[HSE06 ΔSCF on r2SCAN+rVV10 geometries] α-cristobalite SiO2(101) with 4.9 single silanols per nm², C atom (in C6H16NSi; bonded to 3 H and Si; one of 2 alike) of the adsorbed product of the step O-H* + SiMe3(NEt2) → O-SiMe2(NEt2)* + CH4, coverage 0.61 per nm² (remark: its lab check passed, but had no case like this; the product may have lower forms): C 1s BE (vs. E_vac of the adsorbate-free surface, one-point calibration to experiment) = 289.97 eV
[HSE06 ΔSCF on r2SCAN+rVV10 geometries] bare α-Al2O3(0001), C atom (bonded to N and 2 C; C-N 1.35 Å, C-C 1.40 to 1.41 Å) of intact adsorbed benzotriazole, coverage 0.73 per nm² (remark: its lab check passed, but had no case like this): C 1s BE (vs. E_vac of the adsorbate-free surface, one-point calibration to experiment) = 291.41 eV
[RPBE ΔSCF on r2SCAN+rVV10 geometries] clean Mo(110), C atom (in CH2O; bonded to 2 H and O, and to 2 Mo of the surface) of the adsorbed product of the step OMe* → H2C=O* + H* (earlier: OMe is adsorbed alone), coverage 0.89 per nm² (remark: the product may have lower forms): C 1s core-electron binding energy (CEBE) from EF on a scale anchored to one measured line = 285.30 eV
[r2SCAN ΔSCF on r2SCAN+rVV10 geometries] bare monoclinic HfO2(-111), C atom (bonded to 3 H and In, and to Hf of the surface) of intact adsorbed InMe3, coverage 0.76 per nm² (remark: its lab check passed, but had no case like this): C 1s BE (vs. E_vac of the adsorbate-free surface, one-point calibration to experiment) = 288.58 eV
[RPBE ΔSCF on r2SCAN+rVV10 geometries] bare Ru(0001), C atom (in C6H18HfN3; bonded to 3 H and N; C-N 1.44 Å) of the adsorbed product of the step Hf(NMe2)4 → Hf(NMe2)3* + NMe2*, coverage 0.99 per nm² (remark: its lab check passed, but had no case like this; the product may have lower forms; the hole is probably overscreened in this small cell; a charge-transfer final state, so the main line may lie higher): C 1s core-electron binding energy (CEBE) from EF on a scale anchored to one measured line = 285.69 eV
[PBEsol ΔSCF on r2SCAN+rVV10 geometries] Si(100)-(2×1) slab with one OH at the same end of every dimer in a row and one H at the opposite end, C atom (in C11H24N3Zr; bonded to 3 H and N; C-N 1.45 Å; one of 2 alike) of reacted ZrCp(NMe2)3 (turned into C11H24N3Zr (with H from the slab, on O)), coverage 0.85 per nm² (remark: its lab check passed, but had no case like this; other products may be lower): C 1s BE (vs. E_vac of the adsorbate-free surface, one-point calibration to experiment) = 289.26 eV
[r2SCAN ΔSCF on r2SCAN+rVV10 geometries] clean Ir(111), C atom (bonded to 3 H and C; C-C 1.52 Å) of intact adsorbed Ru(EtCp)2, coverage 0.98 per nm² (remark: its lab check passed, but had no case like this; partly dissociated, with a bond stretched by over 18%; at best metastable, as a reacted form is lower; the hole is probably overscreened in this small cell): C 1s core-electron binding energy (CEBE) from EF on a scale anchored to one measured line = 284.66 eV